| Formula | Space group | Case | Method | Remark | Result |
|---|---|---|---|---|---|
| alpha-quartz silica | P3_221, no. 154 | Ga_Si–Cu_i complex | r²SCAN | the host may rearrange around Ga_Si–Cu_i(-2) | metastable (−1/−2) defect level above the top of the valence band 5.02 eV |
| Re-Al compound ReAl6 | Cmcm, no. 63 | (110) surface plane, Al termination above 2 Al | r²SCAN | - | vacuum work function 4.3 eV |
| orthorhombic germanium selenide | - | point defect O_Se | r2SCAN+rVV10 with HSE06 band edges | - | (0/−2) defect level above the top of the valence band 1.23 eV; (0/−2) defect level below the bottom of the conduction band 0.12 eV |
| hafnium disulfide | R-3m, no. 166 | point defect V_S, site 6c at 0 0 0.21 | r2SCAN+rVV10 with HSE06 band edges | further charges may be stable | zero-phonon line for hole capture in charge state +1 1.46 eV; reorganization energy for hole capture by the q = +1 defect 0.20 eV; luminescence band maximum for radiative capture of a hole by the defect with charge +1 1.25 eV; PL FWHM (300 K, hole capture, initial charge +1) 0.24 eV |